| formula | symmetry | case | functional | remark | result |
|---|---|---|---|---|---|
| gas-phase Mo(C2H4)(CO)2 fragmentation yielding Mo(C2H4)(CO) and CO | - | - | ωB97M-V//ωB97X-D3(BJ) | not checked against measurements; a ground state's spin is unsure | bond dissociation energy at 0 K 1.94 eV |
| a-HfO2/a-In2O3 stack | - | O atom (bonded to 3 Hf at 1.95 to 2.63 Å; 1.7 Å into the amorphous HfO2 from the interface) in a stack | PBEsol ΔSCF on HSE06 geometries | atoms' shifts narrowly missed their lab check; one small model of the interface; includes this model's interface dipole | ΔEB(O 1s) referenced to the average line position inside the a-In2O3 layer -0.38 eV; initial-state ΔBE(O 1s) vs. mean line in the a-In2O3 interior -0.76 eV; screening contribution to the O 1s binding energy shift relative to the average in the amorphous In2O3 interior 0.38 eV |
| an adatom of Ru on free-standing monolayer 2H-MoTe2 | - | - | r2SCAN+rVV10 | the same atoms are lower as another defect; such values missed their lab check | (1+/0) charge transition level above the VBM 0.17 eV; donor ionization energy (1+/0) 1.00 eV; absolute (+1/0) transition level (vacuum level = 0) -4.90 eV; acceptor ionization energy (0/1-) 1.08 eV; (0/1-) charge transition level below the CBM 0.10 eV; absolute (0/-1) transition level (vacuum level = 0) -4.00 eV |
| α-cristobalite SiO2(101) slab with single (Q3) silanols at a coverage of 4.9 nm⁻² | - | C atom (in a molecule with no bond to the surface; bonded to H and 2 C; one of 2 alike) of intact adsorbed pyrrole, adsorbed at a surface density of 0.61 × 10¹⁴ per cm² | PBEsol ΔSCF on r2SCAN+rVV10 geometries | its lab check passed, but had no case like this | C 1s XPS binding energy referred to the vacuum level of the surface before adsorption and calibrated to a single measured peak 289.96 eV |
| amorphous Ga-Zn oxide (Ga:Zn = 1:1) | - | O atom (neighbours Ga at 1.85 Å (which has 4 O), Zn at 1.93 Å (3 O), Zn at 2.07 Å (4 O), Zn at 2.14 Å (4 O); 2.88 Å from the defect) at interstitial H (charge 0; as H on metal; nearest metals Zn at 1.7 Å, Zn at 1.9 Å, Ga at 3.1 Å, Zn at 3.4 Å and Ga at 3.6 Å) | DFT (r2SCAN) | a learned potential made the glass; the structure isn't a minimum in HSE06; this form is never the stable one in HSE06 | s-orbital spin population in the atom's PAW sphere 0.002 electrons; p-projected spin density integrated over the atomic PAW sphere 0.050 electrons |
| InGaZnO4 | P2/m | Sn on Ga's site next to interstitial O, Ga and Zn ordered in rows, charge 0, spin 1/2, about C1 symmetry, nucleus: O with 2 Zn at 1.98 Å, 1 O at 2.14 Å, 1 Ga at 2.21 Å and 1 Sn at 2.21 Å, part of the defect, 2.14 Å from the atom with the most spin | r2SCAN on HSE06 geometries | this charge is never the stable one | ¹⁷O CQ -5.35 MHz; Voronoi spin population of the atom 0.378 electrons |
| corundum (aluminum(III) oxide) | - | P(Al), q = -2, P relaxed off-site, no electron–phonon scattering, defect density 1e20 cm⁻³, T = 300 K, relaxation time approximation | r2SCAN + T-matrix and Boltzmann transport | this method missed its lab check on dopants that give free carriers; the defect's scattering is probably a little low | cut-off frequency below which phonon modes account for 50% of the lattice heat conduction 3.9 THz; cutoff phonon mean free path for 50% accumulation of κ_lat 52 nm |
| GaSb (gallium(III) antimonide) | F-43m, #216 | Ge solute atom at an Sb lattice site, coherent TB on (111),, ortho-twin, in the -1 charge state | DFT (r2SCAN) | - | germanium Bader net charge at the nearest site to the fault plane -0.35 e; dNN(Ge), site closest to fault plane 2.46 Å; net atomic charge of Ge from Bader analysis, far from the fault -0.35 e; Ge nearest-neighbour distance far from the fault plane 2.46 Å |
| amorphous oxide of In and Zn in the atomic ratio 1:5 | - | In atom (with a share of the trapped electrons; neighbours O at 2.19, 2.22, 2.26 and 2.26 Å; nearest metal Zn at 2.78 Å; 1.53 Å from the defect) at an O vacancy (charge 0; the missing O was bonded to 3 In and 2 Zn; nearest metals In at 1.5 Å, Zn at 2.2 Å, Zn at 2.3 Å, In at 2.6 Å and In at 2.6 Å) | DFT (r2SCAN) | a learned potential made the glass | change in s-orbital occupation in the atomic sphere relative to the same atom in the defect-free structure 0.16 |
| elementary step MoO(NH)(OH)Cl2* → MoO(NH)Cl2* + OH* on the Mo/N termination of β-Mo2N(001) | - | - | rev-vdW-DF2 | this method puts whole depositions too far uphill | reaction energy with each species adsorbed separately -0.35 eV |
| 4H-SiC | P63mc | Si on C's site next to interstitial F, 4H polytype, charge +1, Cs symmetry, local vibrational mode: the highest of 2, in a phonon gap | DFT (r2SCAN) | - | proportion of the vibrational mode's kinetic energy localised on the silicon of the defect 0.22; squared amplitude of the normalized mass-weighted eigenvector on a nearby C atom (larger value of 2 such atoms) 0.17; modal KE fraction (nearby C, lower value of 2) 0.16; E_kin(atom)/E_kin(mode) for Si at 2.11 Å from the defect's Si (higher ratio of 2 such atoms) 0.10; mode KE fraction on a Si neighbor at 2.11 Å from the defect Si (lower value of 2 such neighbors) 0.08; tilt of the defect Si atom's oscillation direction away from the c-axis 90 ° |
| a-InGaZnO (In:Ga:Zn = 5:1:6) | - | In atom (bonded to 6 O; to 5 O without the defect; 2.49 Å from the defect) at interstitial H (charge -1; as a hydroxyl; nearest metals In at 2.5 Å, In at 2.6 Å, Zn at 2.6 Å, Zn at 2.7 Å and In at 2.9 Å) | LAK on r2SCAN geometries | such values missed their lab check, which had only other elements; a learned potential made the glass; it may ionize in a larger cell; metals trap two of the electrons, and in HSE06 such forms are almost never as stable as charge +1; includes a lasting rearrangement of the glass | ¹¹⁵In nuclear quadrupole coupling constant (C_Q) 152 MHz |
| gas-phase reaction Hf(CH3)2Cp2 + SiH3NHSiH3 → Hf(N(SiH3)2)(CH3)2Cp + CpH | - | second reactant: a molecular model of an imide bridge; surface modeled: silicon nitride | transition-state theory with Eckart tunneling on ωB97M-V//ωB97X-D3(BJ) | not checked against measurements | common logarithm of the limiting high-pressure reaction probability per collision at 100 °C -24.9; common logarithm of the limiting high-pressure reaction probability per collision at 200 °C -21.2; common logarithm of the limiting high-pressure reaction probability per collision at 300 °C -18.7; common logarithm of the limiting high-pressure reaction probability per collision at 400 °C -16.9 |
| cleavage of the Si–O bond in Si(OH)3-OH by aqueous HF | - | 3 additional explicit H₂O, etchant at 1 mol L⁻¹, associative reaction path | PBE0-D3(BJ)/SMD//B3LYP-D4 | this method missed its lab check; in ωB97M-V/SMD it lies below a neighboring minimum, so is no barrier from that side | ΔG‡(TS2, H transfer) measured from the separated reactants at 25 °C 28.2 kJ mol⁻¹ |
| ordered Hf0.5Zr0.5O2 | Pc, #7 | H(i)–C(O), polar orthorhombic phase, Hf and Zr in alternate (001) planes, charge -1, at a 4-fold site of O, C1 symmetry, local vibrational mode: the 2nd highest of 3, a bend or wag of H across its bond to C | PBEsol at r2SCAN's lattice | - | harmonic frequency ω 990 cm⁻¹ |
| gas-phase dissociative ionization e⁻ + MoCl5(OMe2) → MoCl4(OMe2)⁺ + Cl + 2 e⁻ | - | - | ωB97M-V//ωB97X-D3(BJ) | not checked against measurements | thermochemical threshold Eth(0 K) 9.97 eV |
| h-BN-like GaN with 8.33% Gd substitution on the cation sublattice, layers constrained to be planar | - | epitaxial constraint: wurtzite-phase (0001), biaxial strain -2%, single quasirandom configuration, Ga44Gd4N48 | DFT (r2SCAN) | not checked against measurements | lattice constant a 3.177 Å; c-axis lattice constant 5.746 Å |
| WCl* + * → W* + Cl* on W(110), with * a surface site | - | - | r2SCAN+rVV10//rev-vdW-DF2 | the same calculation in rev-vdW-DF2 missed its lab check | activation barrier relative to the adsorbed reactant 0.55 eV |
| CH2CNC adsorbed on Ru(0001) with an N precoverage of 3.9 nm⁻² | - | cell cross-section 1.02 nm^2 | RPBE//rev-vdW-DF2 | the same calculation in rev-vdW-DF2 missed its lab check on clean surfaces; the layer rearranges into a higher form than its reference, and a lower one may exist; the search may have missed a lower arrangement of the layer | formation energy relative to CH4(g), NH3(g) and H2(g) 5.83 eV; adsorption energy relative to that on the clean surface (positive = destabilized) 0.65 eV |
| oxidative addition (OA) saddle point of the gas-phase reaction Ru(C6H6) + CH3OH → RuH(C6H6)(CH3O) | - | reaction path with spin multiplicity 1 | ωB97X-D3(BJ) | - | unsigned imaginary frequency νi 1177 cm⁻¹; r(Ru–C) for the extra bond linking the two reactants 2.30 Å; Mayer bond order of the additional Ru–C bond between the two reactants 0.27; r(Ru–H) for the extra bond linking the two reactants 1.86 Å; Mayer bond order of the additional Ru–H bond between the two reactants 0.26; Hirshfeld charge of the first reactant fragment 0.09 e |
| amorphous oxide of In and Ga in the atomic ratio 1:5 | - | Ga atom (bonded to 6 O; 3.36 Å from the defect) at an O vacancy holding two H (charge +2; as one H on metal and a hydroxyl; the missing O was bonded to 1 In and 3 Ga; nearest metals Ga at 1.9 Å, Ga at 2.2 Å, Ga at 2.3 Å, In at 2.5 Å and Ga at 3.6 Å) | HSE06 on r2SCAN geometries | such values missed their lab check; a learned potential made the glass | nuclear quadrupole coupling constant C_Q of ⁷¹Ga 14.9 MHz |
| bare (10-10) β-Si3N4 | - | surface N atom (bonded to 3 Si; 2.0 Å below the adsorbate-free surface's top heavy atom; N-Si 1.73 to 1.77 Å) beside reacted HfCl4 (split into Cl2Hf (on N and Si) and 2 × Cl (on Si)), adsorbed at a surface density of 0.76 × 10¹⁴ per cm² | r2SCAN ΔSCF on r2SCAN+rVV10 geometries | its lab check passed, but had no case like this; other products may be lower | N 1s XPS binding energy referred to the vacuum level of the surface before adsorption and calibrated to a single measured peak 403.57 eV; N 1s binding energy shift relative to the substrate peak 0.06 eV; initial-state term of ΔEB(N 1s) relative to the substrate line 0.14 eV; final-state relaxation term in BE(N 1s) − BE(substrate N 1s) -0.08 eV |
| one Li atom on a free-standing 1H-MoSe2 sheet with a MoSe3 vacancy complex cut from the top side, three Se neighbours of the missing Mo being absent | - | - | r2SCAN+rVV10 | not checked against measurements; leaving the opening costs more | through-layer migration barrier for an atom landing on the upper face, relative to its landing site 0.26 eV; energy barrier for penetration through the sheet from below, measured from the landing site 0.16 eV |
| NiAs-type rhodium monotelluride | - | J ⟂ [-12-10] within the (10-10) surface plane, single crystal, Fuchs-Sondheimer-type diffuse surfaces with p = 0 | r2SCAN + a Boltzmann size-effect model | not checked against measurements; its bulk resistivity comes from a calculation that missed its lab check | resistivity of a 5 nm wide square wire at 295 K 37.4 uOhm cm; resistivity of a 10 nm wide square wire at 295 K 28.5 uOhm cm; resistivity of a 20 nm wide square wire at 295 K 24.1 uOhm cm |
| the gas-phase dissociation SnMe3(NHMe) → SnMe2(NHMe) + CH3 | - | - | r2SCAN-D4//ωB97X-D3(BJ) | not checked against measurements | bond dissociation energy at 0 K 2.49 eV |
| cubic boron nitride | - | W(B), chemical potentials referenced to the elemental phases | r2SCAN with HSE06 band edges | not converged with the cell's size; not checked against measurements | formation energy with the Fermi level at midgap 11.59 eV; favoured charge state with the Fermi energy at the middle of the band gap 1 e |
| Ga on As's site near the interface of pseudomorphic Al0.25Ga0.75As on GaAs(001) | - | 4.9 Å from interface 1 on the Al0.25Ga0.75As side, at a site with 1 Al and 3 Ga nearest neighbours | DFT (r2SCAN) | one site in one model; not converged with the cell's size; the same calculation in HSE06 missed its lab check | effective Hubbard correlation energy U of the defect at charge +1 0.13 eV |
| 180° DW on (100) in tetragonal KNbO3 | - | at -2% biaxial strain perpendicular to the polar axis | r2SCAN+rVV10 | not checked against measurements | computed energy gap (of a single domain, on the supercell's k-mesh) 2.14 eV; computed energy gap (with the walls, on the supercell's k-mesh) 2.13 eV; VBM shift relative to a single domain 0.00 eV; Ec − Ec(single domain) -0.01 eV |
| amorphous In-Zn oxide (In:Zn = 1:1) | - | Zn atom (bonded to 4 O at 1.92 to 2.14 Å), defect-free, quenched sample 1 | r2SCAN with semicore states | such values missed their lab check; a learned potential made the glass | ⁶⁷Zn quadrupolar coupling constant C_Q 34.2 MHz |
| interstitial H near the interface of h-BN on monolayer MoS2 | - | 0.5 Å into the h-BN from interface 1, bonded to 1 N at charge +1, bonded to 1 S at charge -1 | HSE06+D3(BJ) | one site in one model; shallow levels aren't counted; includes a wider rearrangement of the stack | q_stable at EF = EV(monolayer MoS2) 1 e; most stable charge state for EF at the CBM of single-layer MoS2 -1 e |
| reaction 8 Al(CH3CH(CH2)CH3)3(g) + TaI5(g) → Al3Ta(s) + 5 Al(CH3CH(CH2)CH3)2I(g) + 14 CH3C(CH2)CH3(g) + 7 H2(g) | - | - | ωB97M-V with measured sublimation enthalpies and rev-vdW-DF2's formation energy of the solid | this method missed its lab check | ΔH(298 K) of reaction 5.19 eV |
| a 6-atom Pd cluster on bare GaN(10-10) | - | lowest form found, unreacted with the surface | r2SCAN+rVV10 | this method missed its lab check; a larger cell may hold a lower, longer shape | energy gain per atom on clustering of isolated adatoms (positive if clustering is favourable) 0.59 eV; energy to remove one atom from the cluster as an isolated adatom 0.80 eV; E_bind per atom, free-atom reference (positive = stable) 3.54 eV; reaction energy for dissociation into adsorbed fragments of 4 and 2 atoms 1.46 eV; reaction energy for dissociation into adsorbed fragments of 3 and 3 atoms 1.52 eV |